Computed values

## monoclinic zirconium dioxide, substitutional Se impurity at the O site (Se_O), charge +1, spin 1/2, on the O site with 3 Zr at a mean 2.09 Å, about C1 symmetry, nucleus: O with 3 Zr at 2.09 to 2.20 Å, 2.58 Å from the atom with the most spin
DFT-HSE06 results
remark: this charge is never the stable one
isotropic ¹⁷O hyperfine constant A_iso: -12.1 MHz
uniaxial hyperfine constant b of the oxygen-17 nucleus (A∥ = a + 2b): -7.18 MHz
¹⁷O quadrupolar coupling constant CQ: -1.32 MHz
asymmetry parameter of the electric-field-gradient (EFG) tensor: 0.67
atomic spin population (Voronoi partitioning): 0.044 electrons
s-projected spin magnetization within the atom's PAW sphere: 0.002 electrons

## monoclinic hafnia (space group P2₁/c), substitutional La impurity at the Hf site complexed with a substitutional Al impurity at the Hf site (La_Hf–Al_Hf), charge -1, spin 1/2, about C1 symmetry, nucleus: O with 1 Al at 1.87 Å, 1 O at 2.11 Å, 1 Hf at 2.13 Å and 1 La at 2.47 Å, with the most spin
DD-PBE0 on HSE06 geometries results
remark: this charge is never the stable one
isotropic ¹⁷O hyperfine constant A_iso: -66.2 MHz
uniaxial hyperfine constant b of the oxygen-17 nucleus (A∥ = a + 2b): -77.8 MHz
¹⁷O quadrupolar coupling constant CQ: -7.34 MHz
atomic spin population (Voronoi partitioning): 0.479 electrons

## alpha-Al2O3 (space group R-3c), Zn on Al's site next to Zn on Al's site, charge 0, spin 1, about Ci symmetry, nucleus: O with 3 Al at 1.83 to 1.94 Å and 1 Zn at 1.93 Å, 2.82 Å from the atom with the most spin, mean of 2 alike
r2SCAN on HSE06 geometries results
remark: HSE06, which gave the structure, may spread the hole too far; in a test radical the isotropic part was over 25% off the all-electron value
isotropic ¹⁷O hyperfine constant A_iso: -8.48 MHz
uniaxial hyperfine constant b of the oxygen-17 nucleus (A∥ = a + 2b): -8.02 MHz

## rutile germania, substitutional Zn impurity at the Ge site (Zn_Ge), charge +1, spin 3/2, about C2h symmetry, nucleus: O with 3 Ge at 1.87 to 1.92 Å, 2.54 Å from the atom with the most spin, mean of 4 alike
r2SCAN on HSE06 geometries results
remark: in a test radical the isotropic part was over 25% off the all-electron value
isotropic ¹⁷O hyperfine constant A_iso: -1.91 MHz
uniaxial hyperfine constant b of the oxygen-17 nucleus (A∥ = a + 2b): -3.18 MHz